Calculated properties

ordered LaP0.25Sb0.25As0.5 in #65
functional: HSE06
calculated band gap: 0.0 eV

IrB, (100) film, about 8 Å thick, with Pt for the outermost Ir
functional: HSE03
calculated band gap: 0.0 eV

Mn2IrAl in F-43m, (110) surface, 6.2 Å film
functional: r2SCAN+rVV10
calculated band gap: 0.0 eV

As2Se3 (arsenic triselenide) in #62
functional: rev-vdW-DF2
calculated band gap: 0.5 eV
experimental value: As2Se3 (amorphous): optical gap 1.7 eV (optical absorption edge)